| Compound | Symmetry | System | Method | Remark | Result |
|---|---|---|---|---|---|
| 4H-carborundum | - | Ir interstitial defect, 4H polytype, charge 0, spin 1/2, about C1 symmetry, nucleus: Si with 4 C at 1.80 to 1.89 Å, 5.38 Å from the atom with the most spin | HSE06 hybrid DFT | the isotropic part lacks core polarization | ²⁹Si principal hyperfine coupling constant (smallest in magnitude) -12.4 MHz; ²⁹Si hyperfine parameter A2 (principal values ordered by magnitude) -12.6 MHz; ²⁹Si principal hyperfine coupling constant of largest magnitude -16.6 MHz |
| Ru(0001), with a quarter layer of O in hcp hollows (2×2) | - | band of the antisymmetric C-H stretch of CH3 bonded to N (the 2nd highest in wavenumber of 3 such; 2 modes per cell) at the reacting site after the step Hf(NMe2)4 → Hf(NMe2)3* + NMe2*, simulation cell of 1.0 nm² | GGA-PBEsol | not checked against measurements; the product may have lower forms | infrared intensity per cell for polarization perpendicular to the surface 8.8 km/mol |
| gaseous Al3(CH2SiMe3)6H3 (CH2SiMe3 has SMILES C[Si](C)(C)[CH2-]) | - | derived from the crystal (space group P21/c, 4 formula units per primitive cell), ordered approximation to a disordered crystal | rev-vdW-DF2 | - | total dipole moment 0.17 D; average Al–C bond length 1.961 Å |
| dipolar dissociation (DD) channel e⁻ + HfCl3(NCO) → Cl⁻ + [HfCl2(NCO)]⁺ + e⁻ (gas phase) | - | - | CCSD(T)//ωB97X-D3(BJ) | not checked against measurements | thermodynamic threshold energy at 0 K 9.30 eV |
| SiO2 (amorphous, OH coverage 4.1 nm⁻²) | - | reaction O-H* + SiMe2Cl2 → O-SiMe2Cl* + HCl (first ligand exchange), simulation cell of area 1.45 nm² | r2SCAN+rVV10 | not checked against measurements; one patch of a glass that a learned potential made | ΔE_ads of the pre-reaction complex (negative when bound) -0.79 eV; reaction energy from separated reactants to separated products -0.33 eV; reaction energy from separated reactants to separated products at the most favorable site found -0.60 eV; E(adsorbed products before desorption) − E(separated reactants) -0.68 eV; ΔE_des (gaseous product) 0.35 eV |
| H–Si(100)(2×1) with one Si–H bond per dimer atom | - | band of the skeletal bend at C bonded to two C and Si (mixed with the skeletal bend at CH bonded to two C; one mode per cell) at the reacting site after the step Si-H* + SiPh(OMe)3 → Si-SiPh(OMe)2* + MeOH, simulation cell of 1.2 nm² | r2SCAN+rVV10 | the product may have lower forms | relative contribution of the named vibration to the band 25 % |
| ZB indium(III) phosphide | - | antisite P on the In sublattice adjacent to Mg at the In position, charge 0, C1 symmetry, local vibrational mode: the 11th highest of 12 found about its light atoms, in a phonon gap | r2SCAN meta-GGA | further local modes may be missing | fraction of the mode's kinetic energy on one P atom 2.31 Å from the defect P atom 0.03; mode kinetic energy fraction on the 2nd-largest contributor of 3 nearby In atoms 0.03; squared amplitude of the normalized mass-weighted eigenvector on a nearby In atom (3rd largest value among 3 such atoms) 0.03; fraction of the mode's kinetic energy on one P atom 2.25 Å from the defect P atom 0.03; angle between ⟨111⟩ and the displacement of the defect P atom 15 ° |
| zinc-blende gallium(III) arsenide | F-43m, No. 216 | vacant Ga site adjacent to Te at the As position, total magnetization (μB): 1 for q = -1, 0 for q = -2 | r2SCAN meta-GGA | depends on the cell's size; such energies were too low in their lab check | vertical optical emission energy, conduction band to defect, charge -1 before capture 0.49 eV; vertical optical transition energy for electron ionization at q = -2 0.67 eV; classical (Franck-Condon) emission energy for radiative hole capture at charge -2 0.29 eV; E_abs for hole photoemission to the valence band from q = -1 (vertical) 0.47 eV |
| dissociation of adsorbed NH3 into adsorbed NH2 and H on Rh(100) | - | - | rev-vdW-DF2 | not checked against measurements | surface reaction energy ΔE, each adsorbate in its own cell -0.17 eV |
| hexagonal Ti2AlC | P63/mmc, No. 194 | interstitial Na diffusion | r2SCAN meta-GGA | not checked against measurements | activation energy for migration within the (001) plane 0.24 eV; Em (3D), upper bound 7.45 eV; solution energy at the highest saddle point, relative to bulk Na 3.73 eV |
| hafnium zirconate | Pc, No. 7 | vacant Hf site adjacent to W at the Hf position, polar orthorhombic phase, Hf and Zr in alternate (001) planes, charge -3, spin 1/2, about C1 symmetry, nucleus: Zr with 7 O at 1.94 to 2.46 Å, 3.87 Å from the atom with the most spin | HSE06 hybrid DFT | hardly checked against measurements for such a metal; the isotropic part is numerically unsure by about 3 MHz; the isotropic part lacks core polarization | smallest-magnitude principal value of the ⁹¹Zr hyperfine tensor -4.99 MHz; ⁹¹Zr principal hyperfine coupling constant of intermediate magnitude -5.22 MHz; ⁹¹Zr principal hyperfine coupling constant of largest magnitude -6.98 MHz |
| hydroxyl-covered monoclinic HfO2(001) with a bridging OH density of 7.6 × 10¹⁴ cm⁻² | - | C atom (in C7H12HfNO; bonded to H, 2 C and Hf; one of 5 alike) of the adsorbed product of the step O-Hf(C5H5)(NMe2)2* + H2O → O-Hf(C5H5)(NMe2)(OH)* + HNMe2 (earlier: HfCp(NMe2)3 binds at O-H and loses NMe2 as HNMe2), surface concentration Γ = 0.95 nm⁻² | r2SCAN ΔSCF on r2SCAN+rVV10 geometries | its lab check passed, but had no case like this; the product may have lower forms | C 1s BE (vs. E_vac of the adsorbate-free surface, one-point calibration to experiment) 289.95 eV |
| the gas-phase ligand exchange NbCp(CO)4 + Al(CH3)3 → Nb(CH3)(CO)4 + Al(CH3)2Cp | - | - | ωB97M-V//ωB97X-D3(BJ) | not checked against measurements | H(products) − H(reactants) at 298 K 247.1 kJ mol⁻¹; reaction free energy ΔG at 100 °C and 1 bar 238.6 kJ mol⁻¹; reaction free energy ΔG at 200 °C and 1 bar 235.8 kJ mol⁻¹; reaction free energy ΔG at 300 °C and 1 bar 232.8 kJ mol⁻¹; reaction free energy ΔG at 400 °C and 1 bar 229.8 kJ mol⁻¹ |
| aqueous silicon oxynitride etch step in which water breaks the Si-N bond of the model cluster Si(OSiH3)(NH2)2-NHSiH3 with the help of NH3 | - | 3 added explicit waters, c(etchant) = 1 mol/L, along the associative path | ωB97M-V/SMD//B3LYP-D4 | this method missed its lab check; in ωB97M-V/SMD it lies below a neighboring minimum, so is no barrier from that side | ΔG‡(TS2, H transfer) measured from the separated reactants at 25 °C 47.6 kJ mol⁻¹; ΔG(TS3, H transfer) vs. separated reactants at 25 °C 44.9 kJ mol⁻¹; Gibbs energy of the hydrogen-transfer transition state TS5 referenced to infinitely separated reactants at 25 °C 40.4 kJ mol⁻¹ |
| gaseous Co(Me-amd)(HCOO) | - | Me-amd: N,N'-dimethylacetamidinate | ωB97M-V//ωB97X-D3(BJ) | - | multiplicity of the electronic ground state 4 |
| Al2O3 (amorphous, bare surface) | - | Al atom (bonded to 3 C, and to O of the surface) of intact adsorbed AlMe3, surface concentration Γ = 0.90 nm⁻² | PBEsol ΔSCF on r2SCAN+rVV10 geometries | its lab check passed, but had no case like this; one small patch, and a learned potential made the glass; its calibration, in a metal, may not carry over; at best metastable, as a reacted form is lower | Al 2p3/2 BE (vs. E_vac of the adsorbate-free surface, one-point calibration to experiment) 78.88 eV |
| wurtzite aluminium nitride | - | vacant N site adjacent to Sc at the Al position, charge +2, spin 1/2, about Cs symmetry, nucleus: Sc with 3 N at 2.01 to 2.06 Å, part of the defect and with the most spin | DD-PBE0 on HSE06 geometries | - | Voronoi spin population of the atom 0.242 electrons |
| the reaction NiCp(NO)(g) + 1/2 (CH3)3CNH2(g) → Ni(s) + 9/4 C2H4(g) + 3/2 HCN(g) + CO(g) | - | - | optB88-vdW//rev-vdW-DF2 | this method missed its lab check, putting depositions too far uphill | ΔE_rxn (electronic) 2.06 eV; ΔG at 200 °C with each gas at 1 bar -0.82 eV; ΔG at 300 °C with each gas at 1 bar -1.35 eV; ΔG at 400 °C with each gas at 1 bar -1.89 eV |
| hydroxylated anatase TiO2(001) (4.7 terminal OH nm⁻²) | - | reaction O-H* + Ti(NEt2)4 → O-Ti(NEt2)3* + HNEt2 (first ligand exchange), surface supercell of 1.28 nm² | rev-vdW-DF2//r2SCAN+rVV10 | r2SCAN+rVV10 missed its lab check on barriers; a barrierless path may exist; a higher saddle may lie on the way; a lower path may exist; crowded by its periodic images; no saddle was found | Ea from the start of the path 0.47 eV; overall kinetic barrier for reaction and desorption (largest cumulative climb between any state and a later one) 0.47 eV |
| SiH2CH3* → CH3* + SiH2* on Si/Ti-terminated Ti5Si3(0001) | - | - | RPBE//rev-vdW-DF2 | not checked against measurements; the program warned about an electronic state | surface reaction energy ΔE, each adsorbate in its own cell 0.09 eV |
| reaction CoCp2* → Co(Cp)* + (Cp)* on Co/Si-terminated CoSi(100) precovered with 14.1 Si per nm² | - | A = 1.56 nm² | harmonic transition-state theory on r2SCAN+rVV10//rev-vdW-DF2 | the same calculation in rev-vdW-DF2 missed its lab check on clean surfaces' barriers; the energy of spin polarization is rev-vdW-DF2's; DFT didn't follow the whole path; the slab's lower magnetic state isn't used; may be too fast, as any rise to the separated fragments isn't counted; may be off by tenths of an eV, from the treatment of spin | log10 of the forward rate coefficient in s⁻¹ at 200 °C -3.5; log10 of the forward rate coefficient in s⁻¹ at 300 °C -0.6; log10 of the forward rate coefficient in s⁻¹ at 400 °C 1.4 |
| amorphous indium-zinc oxide (1:2 In:Zn) | - | O atom (bonded to 1 In and 3 Zn; 3.24 Å from the defect) at an O vacancy with one H 3.9 Å away (charge -1; as H on metal; the missing O was bonded to 1 In and 3 Zn; the metals nearest to the vacant site are In at 1.7 Å, Zn at 1.8 Å, In at 2.4 Å, In at 2.5 Å and Zn at 3.2 Å) | LAK on r2SCAN geometries | such values missed their lab check; a learned potential made the glass; it may ionize in a larger cell; metals trap two of the electrons, and in HSE06 such forms are almost never as stable as charge +1; includes a lasting rearrangement of the glass | ¹⁷O quadrupolar coupling constant C_Q -3.28 MHz |
| Si4O5N2 film on the Si(001) substrate | - | N atom (bonded to 3 Si at 1.70 to 1.74 Å; 2.4 Å from the defect's centre; 2.1 Å into the amorphous Si4O5N2 from the interface) at a Si dangling bond (backed by two N and one O) with added Cl (charge 0; 2.3 Å into the amorphous Si4O5N2 from the interface) in a stack | HSE06 ΔSCF | atoms' shifts narrowly missed their lab check; one small model of the interface | N 1s BE shift (reference: mean peak position inside the amorphous Si4O5N2, defect absent) -0.20 eV |
| Zr_Ta in ε-TaN(10-11) (N termination, site depth 0.6 Å) | - | - | BEEF-vdW on rescaled rev-vdW-DF2 geometries | the same calculation in rev-vdW-DF2 missed its lab check on pure metals | energy to replace one tantalum atom with zirconium using the elemental solids as reservoirs -1.49 eV; segregation energy ΔE_seg referenced to a like site 3.7 Å beneath the surface (negative values favour this site) -0.37 eV |
| CuBr surface with (110) orientation | - | reaction Cu* + Br* + 2 PMe3(g) → Cu vacancy + CuBr(PMe3)2(g) at a top Cu atom (originally bonded to 3 Br), cell area 1.78 nm² | rev-vdW-DF2//r2SCAN+rVV10 | not checked against measurements; the whole slab distorted, so it may not be the real surface | overall reaction energy per atom removed -0.65 eV |
| acetylacetone (enol) adsorbed on bare GaP(110) | - | coverage 0.80 per nm², intact | rev-vdW-DF2//r2SCAN+rVV10 | the same calculation in r2SCAN+rVV10 missed its lab check | adsorption energy E_ads (negative = exothermic) -0.94 eV |
| CdCl2 on HfSe2 in antiparallel stacking halfway between AbC AcB and AbC BaC | - | site letters run upward, cations lowercase and anions uppercase, layers constrained to equal in-plane lattice constants | RPA@PBEsol on r2SCAN+rVV10 geometries | not checked against measurements; sensitive to the layer spacing, which this method didn't relax | total energy relative to the AbC AcB stacking 13.89 meV per unit cell |
| m-zirconium oxide | - | N interstitial defect, total magnetization (μB): 1 for q = 0, 0 for q = -1, metastable minimum for q = 0 | DD-r2SCAN | one charge is never the lowest (negative U); such values missed their lab check | vertical optical emission energy, conduction band to defect, charge 0 before capture 1.54 eV; vertical optical transition energy for electron ionization at q = -1 4.67 eV |
| C | Fd-3m | O on C's site, net spin 0 μB at charge 0 and 1 μB at charge -1 | r2SCAN meta-GGA | the spin is unsure; may be a broken-symmetry spin state; such values missed their lab check | Franck–Condon energy EFC in final charge state 0, from the ground-state geometry of initial charge state -1 0.11 eV; Huang–Rhys factor S for relaxation in charge state 0 from the geometry of charge state -1 1.5; energy of the effective phonon mode at charge 0, 1D configuration coordinate for the 0/-1 transition 74 meV; Franck–Condon energy EFC in final charge state -1, from the ground-state geometry of initial charge state 0 0.09 eV; Huang–Rhys factor S for relaxation in charge state -1 from the geometry of charge state 0 1.3; energy of the effective phonon mode at charge -1, 1D configuration coordinate for the 0/-1 transition 67 meV |
| free-standing Hf0.5Zr0.5O2 slab (parent phase: tetragonal P42/nmc, orientation: (101), cation layers: 6) | - | Miller indices referred to a 3.6 × 3.6 × 5.2 Å cell, Hf and Zr alternating plane by plane, unpassivated, 2 Ga on Hf sites and 1 O vacancy per 45 Å² surface cell, dopants in the central layers | r2SCAN+rVV10 | not checked against measurements; the doped film is only metastable; the k-mesh can miss a band edge | ionisation energy on the higher-vacuum-level side 7.12 eV; ionization energy (IE) on the side with the lower vacuum energy 7.03 eV; electron affinity of the surface with the higher vacuum level 3.32 eV; electron affinity χ at the face with the lower vacuum level 3.22 eV; computed E_gap (counting any surface states) 3.8 eV |
| 2H-MoS2 (P63/mmc) with I on 2.08% of the S sites (7.7×10²⁰ cm⁻³) | - | bulk layered crystal, periodic array of neutral dopants, at the undoped r2SCAN+rVV10 lattice, no spin-orbit coupling | HSE06 on r2SCAN+rVV10 geometries | not checked against measurements; its carriers are neither clearly free nor bound | computed Δ(EC − EV) on doping for the host-like band edges -0.091 eV |
| amorphous In-Ga-Zn-O (In:Ga:Zn = 2:1:2) | - | Zn atom (neighbours O at 1.90, 1.96 and 1.97 Å; H at 1.70 Å; nearest metal Zn at 2.66 Å; 1.7 Å from the defect) at an O vacancy with one H 2.3 Å away (charge -1; as H on metal; the missing O was bonded to 2 In and 1 Zn; the metals nearest to the vacant site are In at 1.6 Å, In at 1.8 Å, Zn at 2.3 Å, Zn at 2.8 Å and Zn at 3.3 Å) | HSE06 ΔSCF on r2SCAN geometries | not checked against measurements; a learned potential made the glass; metals trap two of the electrons, and in HSE06 such forms are almost never as stable as charge +1; without the cell's charged background, about 0.2 eV higher per unit of positive charge | core-electron binding energy shift ΔCEBE of Zn 2p from the Zn mean in the defect-free film -0.03 eV |